First-principles data

r2SCAN+rVV10 run on BaTm2S4 (Pnma) finished: RMS atomic displacement (Ba, a axis, 298 K) = 0.089 angstrom, u_rms(Ba) along b at 298 K = 0.084 angstrom, 298 K rms displacement ⟨u_c²⟩^(1/2) of barium atoms = 0.094 angstrom, RMS atomic displacement (Tm, a axis, 298 K) = 0.086 angstrom, u_rms(Tm) along b at 298 K = 0.077 angstrom, 298 K rms displacement ⟨u_c²⟩^(1/2) of thulium atoms = 0.082 angstrom